Simulation summary

1. Sc3Cu4Si4 [C2/m]: PBEsol electronic DOS in a window of about ±0.4 eV centered on the Fermi energy 0.265 states/eV per atom
2. Ti5Cu [Cmmm]: r2SCAN electronic DOS in a window of about ±0.4 eV centered on the Fermi energy 1.366 states/eV per atom
3. NbWSe3Te [P3m1], neutral V_Se center (site 2 of 6), supercell of 48 atoms: r2SCAN (remark: doubtful: the cells may differ in a second way, such as a distortion that only some of them made, so their differences needn't come from the stated change) electronic DOS in a window of about ±0.4 eV centered on the Fermi energy 0.495 states/eV per atom
4. Ca2LaAlN [P4/mmm], neutral V_Ca center, supercell of 30 atoms: TM electronic DOS in a window of about ±0.4 eV centered on the Fermi energy 0.768 states/eV per atom
5. Ta2W2Mo3P7 [P3m1], Hf_W center (site 1 of 2), 1 out of 8: HISS electronic DOS in a window of about ±0.4 eV centered on the Fermi energy 0.251 states/eV per atom
6. LaAg2Al3 [P6/mmm], neutral Al_Ag center, supercell of 36 atoms: r2SCAN electronic DOS in a window of about ±0.4 eV centered on the Fermi energy 0.325 states/eV per atom
7. UNi2P2 [I4/mmm], neutral P vacancy, 25-atom cell: PBEsol electronic DOS in a window of about ±0.4 eV centered on the Fermi energy 1.345 states/eV per atom, degree of spin polarisation around E_F 46.51 %, total spin moment per cell 7.49 Bohr magnetons, maximum site-projected spin moment 1.389 Bohr magnetons
8. ordered Hf0.5Zr0.5As0.5P0.5 [P63mc], Ti_Zr center, 1 out of 8: PBEsol electronic DOS in a window of about ±0.4 eV centered on the Fermi energy 0.270 states/eV per atom
9. Nb3MoNi2Cu2 [P4mm]: r2SCAN electronic DOS in a window of about ±0.4 eV centered on the Fermi energy 0.903 states/eV per atom
10. GeSiC [P1], neutral Si_C center (site 4 of 4), supercell of 48 atoms: GFN1-xTB (tight binding) electronic DOS in a window of about ±0.4 eV centered on the Fermi energy 0.159 states/eV per atom
11. LaIr3Ni2 [P6/mmm]: HSE06 electronic DOS in a window of about ±0.4 eV centered on the Fermi energy 0.570 states/eV per atom
12. Sc2InSe [R-3m]: r2SCAN+SOC electronic DOS in a window of about ±0.4 eV centered on the Fermi energy 0.480 states/eV per atom
13. Au5Zn4Ge [P4/mmm], neutral V_Au center (site 1 of 3), supercell of 40 atoms: PBEsol electronic DOS in a window of about ±0.4 eV centered on the Fermi energy 0.254 states/eV per atom
14. triple perovskite barium cobalt tantalate: LDA electronic DOS in a window of about ±0.4 eV centered on the Fermi energy 0.235 states/eV per atom, degree of spin polarisation around E_F -95.36 %, maximum site-projected spin moment 2.552 Bohr magnetons
15. AgAl6 [R-3m], neutral V_Al center (site 3 of 3), supercell of 28 atoms: r2SCAN electronic DOS in a window of about ±0.4 eV centered on the Fermi energy 0.338 states/eV per atom
16. Mo2CrPtN [P4/mmm]: r2SCAN+rVV10 electronic DOS in a window of about ±0.4 eV centered on the Fermi energy 0.728 states/eV per atom, degree of spin polarisation around E_F -0.11 %, maximum site-projected spin moment 2.146 Bohr magnetons